[HSE06] SnPtS2Te2 in Imm2 (remark: doubtful: it includes the strain energy of another functional's geometry): formation energy = -0.31 eV/atom
[PBEsol+U] CaCu3Ge4O12 in Im-3: magnetic moment = 0.15 μB/atom
[HSE06] InPO4 in I-4, (100) surface, 7.8 Å film: calculated band gap = 5.18 eV [observed: bulk InPO4 (orthorhombic, Cmcm): band gap = 4.5 eV]
[HSE06] AgGaSTe(010) surface in Cc, 4.2 Å film: electron affinity = 3.30 eV